Calculated properties

compound, case, theory, remark, result
unsupported 8-cation-layer (011) slab cleaved from ferroelectric o-Hf0.5Zr0.5O2 (Pca21), "polar axis c, Hf and Zr in alternate planes, with 2 × (F⁻ added on the positive face and O replaced by F on the negative face) per 37 Å² cell, faces named by its polarization as cut", r²SCAN+rVV10, "not checked against measurements; the film left that phase as it relaxed, and what it became depends on the search", mean bond length in cation layer 7 (counted from the polarization's positive face) 2.132 Å; mean bond length in cation layer 8 (counted from the polarization's positive face) 2.076 Å
unsupported 8-cation-layer (011) slab cleaved from ferroelectric o-ZrO2 (Pca21), "polar axis c, with 3 × (O added as a peroxide) on each face per 38 Å² cell", r²SCAN+rVV10, not checked against measurements, mean bond length in cation layer 7 (counted from the polarization's positive face) 2.138 Å; mean bond length in cation layer 8 (counted from the polarization's positive face) 2.163 Å
"free-standing HfO2 slab (parent phase: antipolar orthorhombic Pbca, orientation: (210), cation layers: 7)", "indexed on a 10.0 × 5.2 × 5.0 Å cell, bare", r²SCAN+rVV10, not checked against measurements, mean bond length in cation layer 7 (counted from the face with the higher vacuum level) 2.061 Å